compound  space group  case  theory  remark  result
MgPtGe  F-43m  compare: structure  RPBE  -  volume in RPBE 19.42 Å³ per atom; formation energy in RPBE -0.566 eV per atom
Ta2Ni3Se8  Pbam  -  r²SCAN  -  formation energy -0.69 eV per atom
BaAu2Si2  I4/mmm  element: Au  PBEsol, harmonic  -  lowest optical phonon at Γ (negative if imaginary) by PBEsol 62 cm⁻¹; highest phonon at Γ without the LO shift by PBEsol 265 cm⁻¹; lowest phonon among the waves that double the cell (negative if imaginary) by PBEsol 49 cm⁻¹; most imaginary phonon (negative, or 0 if there is none) by PBEsol 0 cm⁻¹; top of the phonon spectrum by PBEsol 277 cm⁻¹; mean phonon frequency by PBEsol 146 cm⁻¹
Ba5Au2O8  I4/mmm  -  HSE06  -  computed least direct gap 2.85 eV; computed band gap with spin-orbit coupling 2.86 eV
RbGaO2  Pbca  -  HSE06  -  computed least direct gap 4.90 eV
KNa2AgBr4  I-4m2  element: Ag  PBEsol, harmonic  -  lowest optical phonon at Γ (negative if imaginary) by PBEsol -19 cm⁻¹; highest phonon at Γ without the LO shift by PBEsol 194 cm⁻¹; lowest phonon among the waves that double the cell (negative if imaginary) by PBEsol -23 cm⁻¹; most imaginary phonon (negative, or 0 if there is none) by PBEsol -23 cm⁻¹; top of the phonon spectrum by PBEsol 213 cm⁻¹
AlGeSe  P-3m1  -  a calculation of effective masses (r2SCAN on HSE06+D3's structure, without spin-orbit coupling)  -  hole mass in the lightest direction 0.26 mₑ; holes' distance to the next band at their edge 0.00 eV; electrons' least distance to the next band, among the states near their edge 0.22 eV; holes' least distance to the next band, among the states near their edge 0.00 eV
MgRhSn  F-43m  -  r2SCAN, for the best-conducting or the mean polarisation  -  energy of the lowest plasmon for the best-conducting or the mean polarisation 14.71 eV
Li3PO2S2  P21/c  gap: G0W0, wavelength: 237, thickness: 500  r2SCAN+rVV10 with independent particles and G0W0's gap, where absorption reaches 1 per μm  by direct transitions alone, 0.20 eV above the indirect gap  photon energy at which absorption reaches 1 per μm 6.37 eV
zinc-blende CaTe  -  -  r2SCAN+rVV10  -  net magnetic moment 0.00 μB per atom
CdGa2I8  P-3  -  rev-vdW-DF2  -  net magnetic moment 0.00 μB per atom
Na2Ca2Br3Cl3  R3  -  r²SCAN  -  density 2.72 g/cm³; energy above competing phases 15 meV/atom; cohesive energy 3.71 eV/atom